First-principles data

Crystal  Symmetry  Method  Remark  ΔHf [eV per atom]  expt.
Al4N3Sb  #6  HSE  -  -0.74  -
V4Rh4ZnIn3  #107  r²SCAN  -  -0.33  -
Li2RaGeSe4  #121  r²SCAN  -  -1.31  -
double perovskite Ba2ScTaO6  #225  GGA-PBEsol  -  -3.30  -
HfPtS3Te  P3m1  SCAN  doubtful: it includes the strain energy of another functional's geometry  -0.90  -
BiInSe3  #160  rVV10  -  -0.42  -
In4B2As3Sb3  #156  r2SCAN+SOC  -  0.23  -
K2SnCd2Te4  C2/m  LDA  -  -0.59  -
TaMoW2  #225  SevenNet-0 (machine-learned potential)  -  -0.17  -
GaAsO4  #141  LDA  doubtful: it includes the strain energy of another functional's geometry  -1.64  GaAsO4 (P3121): formation enthalpy = -240.6 kcal/mol (298 K)
In2ZrF6  #164  rVV10  -  -2.96  -
MgCuP  #129  TPSS  doubtful: it includes the strain energy of another functional's geometry  -0.44  -
LaCoCu2  R3m  r2SCAN+rVV10  -  0.04  -
RbLiS  #129  LDA  doubtful: it includes the strain energy of another functional's geometry  -1.33  -
In2GeS  #122  BEEF-vdW  -  -0.25  -
CaGaPO  #156  TM  -  -1.66  -
LaAuMn2  #160  HSE  not the ground state  -0.25  -
Ca2CdAsSb  #36  optPBE-vdW  -  -0.91  -
BaLuPd2P2  P-3m1  revTPSS  -  -1.12  -
Mg2PbSiAs4  #82  r²SCAN  -  -0.35  -
In4GaAs4P  #44  optB86b-vdW  doubtful: it includes the strain energy of another functional's geometry  -0.20  -
AgBTe2  #122  optB88-vdW  doubtful: it includes the strain energy of another functional's geometry  0.20  -
HfV3N4  #25  GGA-PBEsol  -  -1.31  -
chalcopyrite ZnSiN2  -  GGA-PBEsol  -  -0.92  -
MgAsSe3  #148  rVV10  -  -0.47  -
Au5InSb  #123  BEEF-vdW  -  -0.02  -
FeCo2Pb  #225  r²SCAN  -  0.27  -
SrPtAl2  #166  HSE  -  -0.80  -
Hf2N  #141  optPBE-vdW  -  -1.29  -
Ba2Al3Sn  #25  rSCAN  doubtful: it includes the strain energy of another functional's geometry  -0.43  -
BiSb3Te6  #6  SCAN+rVV10  -  -0.11  -
Y2ScCu3  P4/mmm  HSE  -  -0.25  -